DFT results

crystal  symmetry  method  highest phonon frequency [cm-1]  highest longitudinal phonon frequency at gamma [cm-1]  mean phonon frequency [cm-1]  Debye temperature of the mean phonon frequency [K]  widest phonon gap [cm-1]  zero point energy [meV/atom]
Na₂Se₂O₇  P1̄  r2SCAN  999  999  370  709  161  68.8